{"compound": "monoclinic Ti2Co3NiSi2Ge2", "space_group": "C2", "method": "DFT-PBEsol", "formation energy [eV/atom]": -0.5}
{"compound": "hexagonal zinc telluride", "space_group": "P6422", "system": "(11-20) face, film thickness 7.1 Å", "experimental value": "ZnTe (F-43m): electron affinity 3.5 eV (approximate value)", "method": "DFT-PBEsol", "electron affinity [eV]": 4.1}